crystal, symmetry, system, functional, remark, "average in-plane normal stress (+ tensile, − compressive) [GPa]"
Ga₄Zn₃Sr₂Si, #115, -0.8% biaxial strain in the (001) plane, r²SCAN, -, -0.790
AlCr, #227, -1.5% biaxial strain in the (110) plane, GGA-PBEsol, -, -4.557
AlPt₂Mn, #65, +1% biaxial strain in the (010) plane, r²SCAN, not the ground state, 2.124
CoRhMnSi, #216, "-3% biaxial strain in the (001) plane, other dimensions held", r²SCAN, -, -17.32
ordered Ba₀.₇₅Sr₀.₂₅CuO₂, #8, +2% biaxial strain in the (010) plane, optPBE-vdW, -, 2.996
Mo4Te7Se, Cm, -3.6% biaxial strain in the (100) plane, r2SCAN+rVV10, -, -6.564
Pt₂RhFe₅, #139, "+2% biaxial strain in the (001) plane, other dimensions held", GGA-PBEsol, -, 7.090
Cr₃Ge, #225, -1% biaxial strain in the (111) plane, r²SCAN, -, -2.209